Crystal	Space group	Case	Functional	Remark	Result
beta-SiC	-	hydrogen interstitial, polytype 3C, defect charge 0, total spin 1/2, point group close to Cs	PBEsol on HSE06 geometries	this charge is never the stable one; the cell is far too small for this state	sum of C atomic spin populations 0.25 electrons; sum of H atomic spin populations 0.01 electrons; sum of Si atomic spin populations 0.73 electrons
boron incorporated at one Si lattice site 0.4 Å beneath the ZrSi2(021) surface (Si-terminated)	-	axes c < a < b, B relaxes off the site	RPBE on rescaled rev-vdW-DF2 geometries	the same calculation in rev-vdW-DF2 missed its lab check on pure metals	E_form(B_Si) with respect to BH3(g) − 3/2 H2(g) and solid Si 0.39 eV; ΔE_seg (this site minus the equivalent site at 5.3 Å depth) -0.63 eV
a-In-Zn-O (cation ratio In:Zn = 1:5)	-	O atom (bonded to 1 In and 3 Zn; 3.29 Å from the defect) at an O vacancy (charge 0; the missing O was bonded to 4 Zn; nearest metals Zn at 1.5 Å, Zn at 1.8 Å, Zn at 2.0 Å, Zn at 2.4 Å and Zn at 3.2 Å)	DFT-r2SCAN	not checked against measurements; a learned potential made the glass; with the core hole its sign may differ	initial-state contribution to the O 1s binding energy shift from the average over O atoms in the defect-free film 0.03 eV; initial-state contribution to the O 1s binding energy shift, referenced to the same atom with no defect present 0.01 eV
the reaction SiCl3* → SiCl2* + Cl* on Si-terminated C54-TiSi2(111)	-	-	rev-vdW-DF2	-	Si-Cl separation at the saddle point for the dissociating bond 2.86 Å; magnitude of the TS imaginary frequency with the slab atoms held fixed 53 cm-1; net QTAIM charge on the adsorbate in the transition state -0.83 e; ZPE correction to Ea,fwd -0.01 eV
AlN(10-10), with one OH on each top Al and one H on each top N, after replacing 2.2 OH per nm² by F	-	0.93 nm² surface cell	r2SCAN+rVV10	the starting surface has a lower form	mean atoms-in-molecules (AIM) charge by Bader partitioning for added F with Al coordination number 1 -0.89 e; r(F-Al), average bond length for added F atoms bonded to 1 Al 1.674 Å
a-Ga-Zn-O (cation ratio Ga:Zn = 1:5)	-	Zn atom (neighbours O at 1.94, 1.94 and 2.02 Å; nearest metal Zn at 2.72 Å; 1.81 Å from the defect) with the most spin in its sphere at an O vacancy (charge +1; the missing O was bonded to 4 Zn; nearest metals Zn at 1.8 Å, Zn at 2.0 Å, Zn at 2.2 Å, Zn at 2.7 Å and Zn at 3.6 Å)	DFT-r2SCAN	not checked against measurements; a learned potential made the glass; the isotropic part lacks core polarization; this form is never the stable one in HSE06	⁶⁷Zn isotropic hyperfine parameter A_iso 211 MHz; ⁶⁷Zn hyperfine coupling Axx (smallest-magnitude principal value) 199 MHz; principal ⁶⁷Zn hyperfine coupling constant of intermediate magnitude 203 MHz; zinc-67 principal hyperfine parameter A of largest magnitude 230 MHz
amorphous Ga2O3	-	O atom (bonded to 3 Ga; 2.96 Å from the defect) at an O vacancy (charge 0; the missing O was bonded to 3 Ga; nearest metals Ga at 1.5 Å, Ga at 1.7 Å, Ga at 2.0 Å, Ga at 2.8 Å and Ga at 3.1 Å)	DFT-r2SCAN	not checked against measurements; a learned potential made the glass; with the core hole its sign may differ	initial-state contribution to the O 1s binding energy shift from the average over O atoms in the defect-free film -0.16 eV; initial-state contribution to the O 1s binding energy shift, referenced to the same atom with no defect present 0.00 eV
AlI(ads) on Mo(321)	-	-	detailed balance with unit sticking on r2SCAN+rVV10//rev-vdW-DF2	the same calculation in rev-vdW-DF2 missed its lab check on binding energies	log10 k_des(200 °C) in s⁻¹ -32.9; log10 k_des(300 °C) in s⁻¹ -24.4; log10 k_des(400 °C) in s⁻¹ -18.4
interstitially incorporated O2 molecule in amorphous indium-zinc oxide (In:Zn molar ratio of 1:2)	-	at a site beside a void where it rests at charge 0 as a triplet O2 molecule, with O bonded to In at 2.52 Å, In at 2.55 Å, and O bonded to Zn at 2.49 Å, Fermi level at the conduction band minimum, against O2 gas	DD-PBE0	a learned potential made the glass; not checked against measurements, and a related check on crystals missed; without dispersion; one site in one model	E^f (q = 0) 1.76 eV; E^f (q = -1) 0.68 eV
gas-phase dissociation AlMe2(SiH3)⁻ → AlMe(SiH3)⁻ + CH3	-	-	ωB97M-V//ωB97X-D3(BJ)	not checked against measurements	ΔE_diss(0 K) 2.46 eV
the Σ3 (77-8)/(-1-14)[1-10] asymmetric tilt grain boundary in bcc Ta	-	-	RPBE	the same calculation in r2SCAN missed its lab check	grain boundary energy per unit area 0.505 J/m2
HCl-treated Si(111) (starting termination of one H per top Si, uptake of 1.7 HCl per nm²)	-	recoil ejection of SiH2 from the surface, whole SiH2 group kicked along the outward surface normal, 2 Si–Si bonds to the surface, group's Si atom 0.93 Å below the topmost atom, 1.15 nm² cell, 0 K	PBEsol on r2SCAN geometries	the same calculation in r2SCAN missed its lab check on differences between elements' cohesive energies	unrelaxed removal energy of neutral SiH2 (all atoms fixed) 5.11 eV
Zr substituting for one Ni atom at a depth of 4.2 Å in Al/Ni-terminated NiAl(110)	-	-	RPBE on rescaled rev-vdW-DF2 geometries	the same calculation in rev-vdW-DF2 missed its lab check on pure metals	ΔE for host + Zr(s) → host with Zr replacing one Ni + Ni(s, ferromagnetic) 2.33 eV
InGaZnO4	P2/m	Al on Ga's site next to interstitial O, Ga and Zn ordered in rows, charge +2	DFT-r2SCAN	such values missed their lab check	initial-state ΔEB(O 1s), defective minus perfect crystal, for a single atom 1.2 Å from the defect centre (lower signed value of 2 site types there) 3.51 eV; O 1s BE shift vs. defect-free bulk in the initial-state approximation (single atom 1.2 Å from the defect centre, higher-valued of 2 environments at this distance) 5.46 eV; initial-state O 1s core-level binding energy shift relative to the pristine crystal for an atom 1.3 Å from the defect center 3.10 eV; initial-state O 1s core-level binding energy shift relative to the pristine crystal for an atom 2.2 Å from the defect center 0.48 eV; initial-state O 1s core-level binding energy shift relative to the pristine crystal for an atom 2.5 Å from the defect center 0.48 eV; initial-state O 1s core-level binding energy shift relative to the pristine crystal for an atom 2.8 Å from the defect center 1.14 eV
Ca-Si co-doped wurtzite AlN with 8.33% Ca and 8.33% Si on the cation sites	-	(0001) thin film under -1% biaxial strain, one quasirandom Al40Ca4Si4N48 supercell	DFT (LDA)	the same calculation in HSE06 missed its lab check	theoretical VBM–CBM gap (counting any defect levels) 3.26 eV
bare Pt(111)	-	butanethiol adsorbed, 1.07 nm² cell	r2SCAN+rVV10	its electronic state is in doubt	closest approach of the molecule's S to any surface Pt atom 2.27 Å; net Bader charge on the adsorbed molecule 0.32 e
reactant-complex minimum on the gas-phase potential energy surface for MoOF4 + Si(NH2)4 → MoO(NH2)F3 + SiF(NH2)3	-	singlet; second reactant: a molecular model of an amino group; surface modeled: silicon nitride	ωB97M-V//ωB97X-D3(BJ)	not checked against measurements	H − H(separated reactants) at 298 K -99.0 kJ mol⁻¹
(2×2) phase of fcc-site O on Ir(111) at 1/4 ML coverage	-	C atom (bonded to 3 H and C) of intact adsorbed BuSH, surface coverage 0.98 nm⁻²	RPBE ΔSCF on r2SCAN+rVV10 geometries	its lab check passed, but had no case like this	Fermi-referenced C 1s XPS binding energy calibrated to a single measured peak 284.22 eV
interstitially incorporated O2 molecule in amorphous indium-zinc oxide (In:Zn molar ratio of 2:1)	-	next to a void, where at charge 0 it settles as molecular O2 in the triplet state, both O atoms lacking bonds to metal cations	HSE06 (relaxed in HSE06)	a learned potential made the glass; not checked against measurements, and a related check on crystals missed; one site in one model	effective U parameter (correlation energy) 0.93 eV
HfO2, tetragonal, S.G. P42/nmc, cation sites 3.12% Y and 3.12% Nb	-	zero pressure, one Hf30YNbO64 SQS	DFT (LDA)	not checked against measurements	smallest pseudocubic lattice constant 5.008 Å; intermediate-length cell edge in the pseudocubic setting 5.014 Å; largest pseudocubic lattice parameter 5.106 Å
gas-phase reaction [Cd(NMe2)2]2 → 2 Cd(NMe2)2	-	-	ωB97M-V//PBE0-D3(BJ)	not checked against measurements	enthalpy change of dissociation at 298 K 136.6 kJ mol⁻¹; ΔG_rxn at 298 K and 1 bar 80 kJ mol⁻¹; ΔG_rxn at 500 K and 1 bar 39 kJ mol⁻¹; ΔG_rxn at 700 K and 1 bar 0.0 kJ mol⁻¹
dissociation of adsorbed CH3C(O)2CHC(CH3)O into adsorbed CH3C(O)2CHC(CH2)O and H on Ru(10-15)	-	-	RPBE//rev-vdW-DF2	not checked against measurements	ΔrE for separately adsorbed species -0.52 eV
the aqueous equilibrium [Pd(H2O)4]²⁺ + C2H3N3 ⇌ [Pd(C2H3N3)(H2O)3]²⁺ + H2O	-	ligand, in any protonation state: 1,2,4-triazole	PBE0-D3(BJ)/SMD//B3LYP-D4 with no outer waters	the same calculation in ωB97M-V/SMD missed its lab check; the method's mean absolute error on like measurements is 8.8 log units	log10 of the stability constant at 25 °C 11.3
free-standing (001) slab of polar orthorhombic (Pca21) ZrO2 with 2 cation layers	-	polar c axis, OH⁻ groups added to the positive face and H⁺ ions to the negative face, 1 of each per 27 Å² surface cell	r2SCAN+rVV10	not checked against measurements; it may have no barrier to the lower form; only metastable	⟨M–O⟩ bond length of 2-coordinated O at the negative polar (P⁻) termination 1.99 Å; average Bader charge of O bonded to 2 cations at the negative polar face -1.23 e; ⟨M–O⟩ bond length of 3-coordinated O at the negative polar (P⁻) termination 2.15 Å; average Bader charge of O bonded to 3 cations at the negative polar face -1.34 e; ⟨M–O⟩ bond length of 4-coordinated O at the negative polar (P⁻) termination 2.17 Å; average Bader charge of O bonded to 4 cations at the negative polar face -1.33 e
sublimation Cu3(C5H4F3N2)3(s) → Cu3(C5H4F3N2)3(g) (C5H4F3N2 has SMILES Cc1cc(C(F)(F)F)n[n-]1)	-	molecular crystal, space group Cc, 2 formula units per primitive cell	rev-vdW-DF2	this method missed its lab check on differences between like compounds; this functional's sublimation energies depend on the pseudopotentials	vibrationless sublimation energy Δ_subE at 0 K 172.2 kJ mol⁻¹; heat of sublimation at 298 K (approximated as static energy − 2RT) 167.2 kJ mol⁻¹; energy required to separate the crystal into isolated molecules frozen at their crystal geometry 179.3 kJ mol⁻¹; conformational energy change from the in-crystal to the relaxed gas-phase geometry -7.1 kJ mol⁻¹
β-Si3N4	-	bismuth substitutional on silicon, overall spin moment 1 μB when the defect charge is 0, 0 μB when it is -1, metastable arrangement when it is 0	DFT-HSE06	it has rearranged away from the named sites; one charge is never the lowest (negative U)	configuration coordinate displacement ΔQ for the 0/-1 transition 1.14 amu^½ Å; maximum displacement of any atom between the q = 0 and q = -1 geometries 0.11 Å
clean Ru(0001) vs. amorphous SiO2 with 4.1 OH/nm²	-	initial uptake of tricarbonyl(trimethylenemethane)ruthenium after the inhibitor thiophene (100 Pa; a layer with a one-molecule gap in each cell wherever it stays), at 10 Pa precursor	transition-state theory on optB88-vdW//r2SCAN+rVV10 (no better than guessing on published processes)	r2SCAN+rVV10 missed its lab check on sticking probabilities; first steps on ideal surfaces, not a film's selectivity; one patch of a glass that a learned potential made; the limits are for a further step that takes 1 s or no time; the reference surface relaxed to a lower form; the slab has a lower form; this approach missed its lab check on selectivity; uptake on Ru(0001) is rough	log10 uptake-rate ratio, Ru(0001) over SiO2, at 250 °C (lower bound) 3.1; log10 uptake-rate ratio, Ru(0001) over SiO2, at 350 °C (lower bound) 2.7; upper limit of log10 of the uptake rate on Ru(0001) over that on SiO2 at 250 °C 5.3; upper limit of log10 of the uptake rate on Ru(0001) over that on SiO2 at 350 °C 6.6
OH-terminated amorphous Al2O3 (7.2 OH nm⁻²)	-	reaction Mo(C6H6)2 → Mo(C6H6)* + C6H6 at a full inhibitor layer of bis(dimethylamino)dimethylsilane (bound by SiMe2(NMe2)2 + H* → SiC4H12N* + C2H7N; 1.8 per nm²), 1.11 nm² periodic slab, gas held at 10 Pa	transition-state theory on optB88-vdW//r2SCAN+rVV10	not checked against measurements; from a constrained structure, not a true saddle; one patch of a glass that a learned potential made; the slab has a lower form; with estimated vibrations	log k (base 10, k in s⁻¹) for the surface reaction from the adsorbed state at 250 °C -1.5
amorphous oxide with a metal composition of In:Ga:Zn = 1:3:2	-	O atom (neighbours Ga at 1.81 Å (which has 4 O), Zn at 1.99 Å (5 O), Zn at 2.03 Å (4 O)), lower-energy rearrangement of defect-free quenched sample 1, with a broadening of 1 eV, photon energies calibrated to the peak measured for ZnO	LAK with a full core hole on r2SCAN geometries	such values missed their lab check; a learned potential made the glass	O K-edge onset energy (σ = 0.25 Mb) 531.43 eV; normalized first moment of the O K-edge XAS spectrum over 528–548 eV 538.56 eV; O K-edge NEXAFS peak position (1st of 2) 533.7 eV; photon energy of O K-edge absorption peak 2 of 2 540.8 eV
C on Si's site near the interface of nitrided SiO2 on 4H-SiC(11-20)	-	4-fold C-coordinated site in 4H-SiC, 6.8 Å away from interface 2	DFT-HSE06	one site in one model	net spin magnetic moment in charge state 0 0.00 μ_B; nearest-neighbor distance of the C atom, to C, charge state 0 1.648 Å; Q(C) from IAO analysis, charge state 0 0.10 e
V_O defect in amorphous Ga-Zn oxide, Ga/Zn = 1/2	-	model 3 (156 atoms/cell)	DD-PBE0 + transition-state theory with r2SCAN prefactors	a learned potential made the glass; not checked against measurements; corrected for the glass's own relaxation	diffusion activation energy of the defect (charge state +2, 100–400 °C) 1.24 eV; lg(D0 / cm² s⁻¹), charge state +2, Arrhenius fit over 100–400 °C -1.4
tungstenite (WS2)	P6_3/mmc	tin substitutional on tungsten	DD-RSH-CAM	a lower state may be missing	acceptor ionization energy (0/-) 0.41 eV; transition level ε(0/-) measured down from the CBM 1.21 eV